Simulation summary

formula & space group & case & functional & remark & result & lab value \\
\hline
Ge3 Sr1 Zn4 & P4/mmm & - & PET-MAD-S 1.6 (machine-learned potential) & - & ΔE$_{f}$ -0.25 eV per atom & - \\
V2O3 & C2/m & - & BLYP & doubtful: it includes the strain energy of another functional's geometry & ΔE$_{f}$ -2.38 eV per atom & V2O3 (hexagonal, R-3c): formation enthalpy -1218.8 kJ/mol, or -2.5264 eV/atom (298 K) \\
Mg1 Y2 & P4/mmm & zirconium-on-yttrium substitution ($\mathrm{Zr_{Y}}$) (13-fold site), 1 in every 16 substituted & r2SCAN meta-GGA & - & unit-cell edge length a 3.684 Å; c 12.91 Å; average of the 13 shortest interatomic distances from the doping site 3.495 Å; relative variation of the volume per atom -1.850 % & - \\
Co2 Ga5 Hf1(100) surface & I4/mmm & 7.8 Å thick & r2SCAN meta-GGA & - & vacuum work function 4.51 eV & - \\
B1 C1 Mo2 & Cmcm & nitrogen-on-carbon substitution ($\mathrm{N_{C}}$), 1 in every 8 substituted & HSE06 hybrid DFT & - & DOS near E$_{F}$ (about ±0.4 eV) 0.304 states/eV per atom & - \\
Al1 I4 Na1(100) surface & I$\bar{4}$ & 17.8 Å thick & PBEsol+D3(BJ) & - & electron affinity χ 2.76 eV & - \\
CdZn2Se2Te & P3m1 & (11-20) surface, 4.2 Å film & r2SCAN meta-GGA & - & E$_{surf}$ 0.27 J/m2 & - \\
In4GaP5 & I-4 & (100) surface, 13.7 Å film & HSE03 & - & ionization energy 4.78 eV & - \\
Ca1 F6 Mn1 & Fm$\bar{3}$m & iron-on-manganese substitution ($\mathrm{Fe_{Mn}}$), 1 in every 4 substituted & HLE17 & - & total spin moment per cell 13 Bohr magnetons; largest local spin magnetic moment μ$_{spin}$ 3.550 Bohr magnetons & - \\
Sn3 Y5 & P6$_{3}$/mcm & antimony-on-tin substitution ($\mathrm{Sb_{Sn}}$), 1 in every 12 substituted & DFT-LDA & doubtful: it includes the strain energy of another functional's geometry & substitution energy E$_{sub}$ -0.69 eV & - \\
Co1 La1 Sr1(001) surface & Cmcm & 7.9 Å thick & r2SCAN+SOC & - & DOS near E$_{F}$ (about ±0.2 eV) 1.130 states/eV per atom & - \\
Al3 In4 P7 & R3m & neutral vacancy on the aluminum sublattice ($\mathrm{V_{Al}}$) (site 2 of 3), 42-atom host supercell, chemical potentials taken from the elemental phases & DFT-LDA & doubtful: it includes the strain energy of another functional's geometry & defect formation energy 4.41 eV & - \\